1. gallium-doped zinc blende Al0.83Sc0.17N, 50 at.% on the cation sublattice, fully relaxed, single Ga24Al16Sc8N48 SQS: DFT (PBEsol) (remark: not checked against measurements) energy relative to the wurtzite phase 42.5 meV per formula unit
2. a-InZnO (In:Zn = 1:3), O atom (of a hydroxyl; neighbours Zn at 2.09 Å (which has 4 O), Zn at 2.13 Å (5 O), In at 2.19 Å (6 O); H at 0.976 Å; 0.98 Å from the defect) at interstitial H (charge -1; as a hydroxyl; nearest metals Zn at 2.3 Å, Zn at 2.5 Å, Zn at 2.6 Å, In at 2.7 Å and Zn at 3.0 Å): LAK ΔSCF on r2SCAN geometries (remark: a learned potential made the glass; it may ionize in a larger cell; metals trap two of the electrons, and in HSE06 such forms are almost never as stable as charge +1; without the cell's charged background, about 0.2 eV higher per unit of positive charge) core-level O 1s binding-energy shift (relative to its element's mean in the defect-free film) 1.87 eV
3. a-InGaO (In:Ga = 1:5), O atom (bonded to 1 In and 2 Ga; 3.02 Å from the defect) at an O vacancy holding one H (charge -1; as H on metal; the missing O was bonded to 3 Ga; nearest metals Ga at 1.9 Å, Ga at 2.0 Å, Ga at 2.6 Å, Ga at 3.2 Å and Ga at 3.4 Å): r2SCAN meta-GGA (remark: not checked against measurements; a learned potential made the glass; metals trap two of the electrons, and in HSE06 such forms are almost never as stable as charge +1; without the cell's charged background, about 0.2 eV higher per unit of positive charge; with the core hole its sign may differ) initial-state O 1s binding-energy shift (relative to its element's mean in the defect-free film) -0.52 eV, initial-state O 1s binding-energy shift (relative to the same atom without the defect) -0.41 eV
4. gas-phase EI fragmentation pathway HfCl2I + e⁻ → HfCl2 + I⁺ + 2e⁻: B2GP-PLYP-D3(BJ)//ωB97X-D3(BJ) (remark: not checked against measurements; includes a large, rough spin-orbit shift; spin-contaminated) thermochemical threshold energy at 0 K 14.06 eV
5. an isolated pair of neutral Sc and Nb atoms, lowest electronic state found, positive if the Nb end is positive: scalar-relativistic r2SCAN dipole moment (1.2 Å apart) 0.31 D, dipole moment (1.3 Å apart) -0.24 D, dipole moment (1.4 Å apart) -0.75 D, dipole moment (1.5 Å apart) -1.16 D, dipole moment (1.6 Å apart) -1.48 D, dipole moment (1.8 Å apart) -1.90 D
6. TaF(a) → Ta(a) + F(a) dissociation step on the Si-terminated TaSi2(10-12) facet: rev-vdW-DF2 (remark: this method missed its lab check; the top lies below the separated reactants or products) activation barrier from the adsorbed reactant 1.24 eV
7. the gas-phase reaction AlCl3(NCMe) → AlCl3 + MeCN, NCMe: acetonitrile: a collision-limit estimate on PBE0-D3(BJ) (remark: not checked against measurements) log10 of an upper bound on the high-pressure rate constant in s⁻¹ (200 °C) 4.1, log10 of an upper bound on the high-pressure rate constant in s⁻¹ (300 °C) 6.4, log10 of an upper bound on the high-pressure rate constant in s⁻¹ (400 °C) 8.1
8. P21/c ZrO2 with 6.25% of the cations replaced by Ce, ε_xx = ε_yy = -1% referred to the polar phase's (001) plane, this phase's own lowest-energy orientation, one SQS realization, Zr30Ce2O64: r2SCAN+rVV10 effective coordination number of Ce 6.6, mean bond length of Ce 2.241 Å, effective coordination number of Zr 6.7, mean bond length of Zr 2.135 Å, effective coordination number of O 3.4, mean bond length of O 2.140 Å